Cl4NaOSb [C2/m] / rVV10 / V/N 22.8 Å³ per atom
Nb5W [Cmmm] / r²SCAN (remark: without LO-TO splitting) / highest optical phonon frequency at Γ 207 cm-1
ordered Ti0.25Hf0.75S0.25Se1.75 [P3m1] / DFT-LDA / ΔH_f -1.32 eV/atom
AgZn2Zr3 [P4/mmm] / GGA-PBEsol / ΔH_f -0.21 eV/atom
GeNi2Sb [P-6m2] / PET-OMat-S (machine-learned potential) (remark: without LO-TO splitting) / highest optical phonon frequency at Γ 297 cm-1
RhY3Zn2 [P4/mmm] / r²SCAN+D3(BJ)-ATM / calculated band gap 0.00 eV
ordered In0.75Al0.25Sb0.25P0.75 [Pmm2] / GW (G0W0 from r²SCAN) / calculated E_g (direct) 1.261 eV
WRh [Pmma], +2.4% biaxial strain in the (010) plane, other dimensions held / HSE / density of states N(E) averaged over approximately E_F ± 0.2 eV 0.622 states/eV per atom / average Fermi velocity 5.798 10⁵ m/s / strain energy 39.01 meV atom⁻¹ / mean biaxial stress (tension positive) 16.73 GPa
N2NbV [Pmc2_1] / GGA-PBEsol (remark: doubtful) / electron-phonon resistivity at 300 K 33.9 μΩ·cm
Hg2MgSe5Sn2 [R3m] / r²SCAN / crystal density 7.179 g/cm^3 / ⟨d_NN⟩ 2.863 Å / a 4.102 Å / mean distance between the mercury site and the 6 closest atoms 2.904 Å
ordered Mg0.5Cd0.5S0.25Se0.75 [P3m1], biaxial ε_∥ = +1%, (11-20) plane / DFT-LDA / strain energy 1.216 meV atom⁻¹ / mean biaxial stress (tension positive) 0.756 GPa
In2O3S3Si2 [P1] / GGA-PBEsol (remark: without LO-TO splitting) / highest optical phonon frequency at Γ 853 cm-1
body-centered tetragonal indium, biaxial ε_∥ = -1.5%, (100) plane / GGA-PBEsol / EPC constant λ 0.806 / electron mean free path (EMFP) at 300 K 10.91 nm; vs experiment: unstrained In (I4/mmm): electron–phonon coupling constant = 0.805 (tunnelling)
ordered Hg0.75Zn0.25S0.25Te0.75 [R3m], biaxial ε_∥ = +1.2%, (11-20) plane / DFT-LDA / calculated band gap 0.00 eV
CaAuAl [P-62m] / r²SCAN / density of states N(E) averaged over approximately E_F ± 0.2 eV 0.537 states/eV per atom
Mo2Ti3 [R-3m] / DFT-LDA / ΔH_f -0.13 eV/atom
O4PtSe [I-4] / GGA-PBEsol (remark: without LO-TO splitting) / highest optical phonon frequency at Γ 691 cm-1
CoFe3S4 [I-42m] / PBEsol+SOC / density of states N(E) averaged over approximately E_F ± 0.4 eV 0.427 states/eV per atom
GeSi2Sn3 [Imm2], (001) biaxial strain, ε_∥ = -1.5%, ε_⊥ = 0 / GGA-PBEsol / calculated band gap 0.21 eV
AlHf2 [I4/mcm], using the Hf2Si cell parameters / HSE / calculated band gap 0.00 eV
BaCuGa [P-6m2] / HSE / calculated band gap 0.00 eV
ordered Hf0.25Zr0.75C [Pm-3m], using the HfNb3C4 cell parameters / r²SCAN / EPC constant λ 0.144 / electron mean free path (EMFP) at 300 K 32.92 nm
In6PSb5 [P3m1] / sX-LDA / calculated band gap 0.00 eV
AsBi3Ga4 [P-43m] / GGA-PBEsol / ΔH_f 0.00 eV/atom
LiTlCl2 [Cmcm], +3% biaxial strain in the (010) plane / CHGNet 0.3.0 (machine-learned potential) / V/N 27.4 Å³ per atom
ordered Hf0.2Zr0.8 [Immm], biaxial ε_∥ = -2%, (010) plane / GGA-PBEsol / density of states N(E) averaged over approximately E_F ± 0.2 eV 0.942 states/eV per atom / strain energy 11.36 meV atom⁻¹ / mean biaxial stress (tension positive) -4.189 GPa
Cl2Cs [I4/mmm], -1.5% [100] uniaxial strain, lateral dimensions fixed / r²SCAN / lowest q = 0 optical phonon frequency ν_opt (minus sign if imaginary) 21.31 cm-1 / mean electronic dielectric constant ε_∞ 3.006 / zero-frequency electronic refractive index (directional average) 1.734
Ag3Al4Ni [P4/mmm] / optB86b-vdW+SOC / density of states N(E) averaged over approximately E_F ± 0.2 eV 0.328 states/eV per atom
AuCu6Si [P-6m2] / AM05 (remark: doubtful) / density of states N(E) averaged over approximately E_F ± 0.2 eV 0.331 states/eV per atom
ordered Zn0.5Cd0.5SnSb2 [I-4] / rev-vdW-DF2 / ΔH_f -0.01 eV/atom
AlHf8Pb3 [P422] / PET-OMat-S (machine-learned potential) / G_VRH 63.97 GPa / Hill Young's modulus E_H 156.9 GPa / ω_max(Γ) of the simulation cell 313.9 cm-1 / ΔH_mix relative to Hf2Pb (I4/mcm) and Hf2Al (I4/mcm) -28.71 meV atom⁻¹ / Poisson's ratio (Voigt–Reuss–Hill average) 0.226 / isotropic aggregate V_P 3.787 km s⁻¹
LaO2 [Fm-3m] / AM05 (remark: doubtful: it includes the strain energy of another functional's geometry) / structural energy difference relative to the Immm form 235.1 meV atom⁻¹